formula, symmetry, functional, remark, formation energy referenced to the Pm3̄m phases of CsCdCl₃ and CsHgCl₃ [meV atom⁻¹]
cubic HgCdCs₂Cl₆, "Fm3̄m, cubic", TPSS, doubtful: the cell and its end members may not have kept one structure, 3.577